Calculated properties

r²SCAN ΔSCF on r²SCAN+rVV10 geometries gives a C atom (in C10H10O3Sc; bonded to H, O and 2 C; one of 2 alike) of the adsorbed product of the step O-Sc(C5H5)2* + O3 → O-Sc(C5H5)(C5H5O3)* (earlier: ScCp3 binds at O-H and loses Cp as CpH) on hydroxylated α-cristobalite SiO2(101) (single silanols, 4.9 OH/nm²) (at a coverage of 0.61/nm²) (remark: not checked against measurements; the product may have lower forms) a core-level C 1s binding-energy shift (relative to C bonded to H, 2 C and Sc in gaseous ScCp3) of 2.06 eV, an initial-state part of the C 1s shift (relative to C bonded to H, 2 C and Sc in gaseous ScCp3) of 2.22 eV and a final-state (screening) part of the C 1s shift (relative to C bonded to H, 2 C and Sc in gaseous ScCp3) of -0.16 eV. PBEsol ΔSCF on r²SCAN+rVV10 geometries gives a C atom (bonded to 2 H, N and C; one of 4 alike) of intact adsorbed Zr(NEtMe)4 on bare (111)-oriented copper surface (at a coverage of 0.67/nm²) (remark: not checked against measurements) a core-level C 1s binding-energy shift (relative to C bonded to 2 H, N and C in gaseous Zr(NEtMe)4, after adding the adsorbate-free surface's work function) of -0.34 eV. PBEsol ΔSCF on r²SCAN+rVV10 geometries predicts that a C atom (in CO; bonded to O, and to N and Si of the surface) of reacted CO (inserted into a surface Si-N bond) on amorphous Si3N4 surface with F and NH densities of 4.3 and 4.3 nm⁻², respectively (at a coverage of 0.86/nm²) (remark: not checked against measurements; one small patch, and a learned potential made the glass; the surface is metastable, as it has a lower form; other products may be lower; less sure, as electrons probably drifted into a level that the hole pulls down) has a C 1s core-electron binding energy shift (ΔCEBE) relative to C bound to O in an isolated CO molecule of -4.59 eV. PBEsol ΔSCF on r²SCAN+rVV10 geometries predicts that a C atom (in a molecule with no bond to the surface; bonded to H and 2 C; one of 4 alike) of intact adsorbed benzotriazole on Ru(0001) with 1 ML of H in fcc sites (at a coverage of 0.99/nm²) (remark: not checked against measurements; a charge-transfer final state, so the main line may lie higher) has a core-level C 1s binding-energy shift (relative to C bonded to H and 2 C in gaseous benzotriazole, a mean over 4 such atoms, after adding the adsorbate-free surface's work function) of -1.43 eV. PBEsol ΔSCF on r²SCAN+rVV10 geometries gives a C atom (in a molecule with no bond to the surface; bonded to 2 N) of intact adsorbed 1,3-dimethylimidazol-2-ylidene on Si(100)-(2×1) with one OH and one H coadsorbed on each dimer in a non-alternating arrangement along the row (at a coverage of 0.85/nm²) (remark: not checked against measurements; the surface is metastable, as it has a lower form; at best metastable, as a reacted form is lower; less sure, as electrons probably drifted into a level that the hole pulls down) a C 1s CLS relative to C with 2 N neighbors in the gaseous NHC IMe of 0.37 eV. PBEsol ΔSCF on r²SCAN+rVV10 geometries gives a C atom (bonded to 3 H and In; one of 2 alike) of intact adsorbed InMe3 on clean a-Al2O3 slab (at a coverage of 0.90/nm²) (remark: not checked against measurements; one small patch, and a learned potential made the glass; partly dissociated, with a bond stretched by over 18%; at best metastable, as a reacted form is lower) a C 1s core-level shift (CLS) referenced to C with 3 H and one In as bonded neighbors in the free TMIn molecule of 0.17 eV. r²SCAN ΔSCF on r²SCAN+rVV10 geometries gives a C atom (bonded to 3 H and C; C-C 1.53 Å; one of 3 alike) of intact adsorbed Hf(NEtMe)4 on fluorinated monoclinic HfO2(-111) surface (18.3 F/nm²) (at a coverage of 0.76/nm²) (remark: not checked against measurements; the surface is metastable, as it has a lower form; a bond of the surface opens) a C 1s BE shift referenced to C attached to 3 H and one C in TEMAHf vapor of 0.84 eV, a ground-state (initial-state) contribution to the C 1s CLS relative to C bonded to 3 H and C in gas-phase Hf(NEtMe)4 of 1.51 eV and a ΔBE_final(C 1s) vs. gas-phase TEMAHf, C with 3 H and C neighbours of -0.67 eV. PBEsol ΔSCF on r²SCAN+rVV10 geometries predicts that a C atom (in C9H21O3Ti; bonded to 3 H and C; C-C 1.52 Å; one of 2 alike) of the adsorbed product of the step Ti(OiPr)4 → Ti(OiPr)3* + OiPr* on bare w-ZnO(10-10) (at a coverage of 0.75/nm²) (remark: not checked against measurements; the product may have lower forms) has a core-level C 1s binding-energy shift (relative to C bonded to 3 H and C in gaseous Ti(OiPr)4) of 0.56 eV.